Calculated properties

- carbon ingress at the Al/Ni-terminated (110) face of NiAl, 1.4 C/nm², most stable site at depth ≤ 2.15 Å → most stable site at 2.15–4.3 Å depth: RPBE + harmonic transition-state theory on rescaled rev-vdW-DF2 geometries and vibrations (remark: not checked against measurements; a whole plane shifted sideways, so it may depend on the slab's size) log10 of the rate constant in s⁻¹ (200 °C) 3.7, log10 of the rate constant in s⁻¹ (300 °C) 5.4, log10 of the rate constant in s⁻¹ (400 °C) 6.5
- alpha-quartz O$_2$Si, B$_{Si}$ center, charge 0, spin 1/2, about C1 symmetry, nucleus: Si with 4 O at 1.61 to 1.62 Å, 3.54 Å from the atom with the most spin: HSE06 (remark: the isotropic part lacks core polarization) principal ²⁹Si hyperfine value (smallest in size) 0.85 MHz, principal ²⁹Si hyperfine value (middle in size) 2.04 MHz, principal ²⁹Si hyperfine value (largest in size) 2.17 MHz